Calculated properties

Zn₃Cd₃S₂Te₂Se₂ (space group Pm) by PET-OMAD-S (machine-learned potential) → volume 26 Å³ per atom
CaInGaF6 (space group P312) by PBEsol → shear modulus (Hill average) 9.82 GPa, Young's modulus (Hill average) 26.77 GPa, elastic constant C11 68.18 GPa, elastic constant C12 48.03 GPa
Al₅NiCo₂Ru₂ (space group Amm2), (010)-oriented surface, 6.1 Å film by PBEsol → work function 4.8 eV
Mo₄Sc₃ (space group I4/mmm) by HISS → density of states within about 0.2 eV of the Fermi level 0.573 states/eV per atom
In₂Sc₂Y₃N₇ (space group Imm2), In-site Pb (Pb_{In}) (site 2 of 2), 1 in 4 by r2SCAN → lattice constant a 3.358 Å, lattice constant b 4.767 Å, lattice constant c 23.37 Å, mean distance from the doped site to its 6 nearest neighbours 2.404 Å, change in volume per atom 1.509 %
Pu2TaRh9 (space group P-3m1) by LDA → volume 15 Å³ per atom
MoWTa₂O₁₁ (space group R3m), ultrathin sheet, 1 layer by optB88-vdW → energy of formation -2.6 eV per atom
PbCa₂Br₆ (space group C2/m) by r²SCAN+rVV10+SOC → mean electron mass 1.34 electron masses
La2ZrTiSi2 (space group P-4m2) by r2SCAN → density 5.467 g/cm³, mean distance to the nearest neighbour 2.901 Å, mean distance from Zr to its 8 nearest neighbours 2.881 Å, mean distance from Ti to its 8 nearest neighbours 2.881 Å
B2 CoFe (space group Pm-3m), Al substituting for Co, 1 in 16 by MACE-MPA-0 (machine-learned potential) → substitution energy 0.2 eV
double perovskite PtCoLa₂O₆, (010)-oriented surface, 11.6 Å film by optB88-vdW → electron affinity 4.8 eV
Al₅GaP₄Sb₂ (space group Cm) by optPBE-vdW → volume 24 Å³ per atom
RbHS (space group R3m), (112̄0)-oriented surface, 7.7 Å film by r²SCAN+D3(BJ) → ionization potential 4.7 eV
Pt₄Ni₂Fe (space group Immm) by EAM (force field) → volume 13 Å³ per atom
W3MoS6Se2 (space group P-6m2), neutral W vacancy (next to 3 S and 3 Se), 36-atom cell by TPSSh (remark: doubtful) → calculated gap between filled and empty levels 0.000 eV, net spin moment of the cell 0.500 μB, largest spin moment on one atom 0.112 μB
InCdPSe (space group R3m), (112̄0)-oriented surface, 4.2 Å film by vdW-DF → electron affinity 3.6 eV